First-principles data

1. amorphous HfO2 with 6.7 OH per nm², reaction C6H13S* → C6H12 + S* + H* at a full inhibitor layer of hexanethiol (bound by HexSH + OH* → C6H13S* + H2O; 4.2 per nm²), 1.19 nm² cell: transition-state theory on ωB97M-V//r2SCAN+rVV10 (remark: r2SCAN+rVV10 missed its lab check on layers' densities and losses; one patch of a glass that a learned potential made; with estimated vibrations) log10 of the rate constant of the forward reaction in s⁻¹ (250 °C) -9.9
2. an adlayer of atomic P on Al-terminated θ-CuAl2(001), 1.46 nm² cell: rev-vdW-DF2 (remark: not checked against measurements) mean formation energy per adsorbate (0.7 per nm², against PH3(g) and H2(g)) -1.46 eV
3. clean Ru(0001), reaction CF3COOH → O2CCF3* + H*, surface cell area 1.01 nm², p = 10 Pa: transition-state theory on r2SCAN+rVV10 (remark: this method missed its lab check on sticking probabilities) Arrhenius activation energy of the reaction from the adsorbed state (250 °C) 0.53 eV, log10 of the prefactor of the reaction from the adsorbed state in s⁻¹ (250 °C) 14.3, log10 of the rate constant of the reaction from the adsorbed state in s⁻¹ (250 °C) 9.2, log10 of the reverse rate constant in s⁻¹ (250 °C) -0.5, log10 of the reaction probability per collision (250 °C) 0.0
4. regular silicon-silicon bond with extra hydrogen close to the interface between SiO<sub>2</sub> and Si(001) (model 3), at a depth of 1.6 Å in the Si from interface 1: HSE06 (remark: one site in one model; the passivant doesn't stay bonded at the defect; the defect moves or rebonds away from this site) net spin moment (charge state -1) 0.00 μB, length of the H atom's shortest bond, to Si (charge state -1) 1.457 Å, intrinsic atomic orbital (IAO) charge of the H atom (charge state -1) -0.21 e